First-principles data

| Formula | Symmetry | Functional | Average Cr-site bond length (6 nearest neighbors) [angstrom] |
|---|---|---|---|
| LiCrS2 | C2/m | GGA-PBEsol | 2.378 |
| Cr2P2O7 | P21/c | r²SCAN | 2.222 |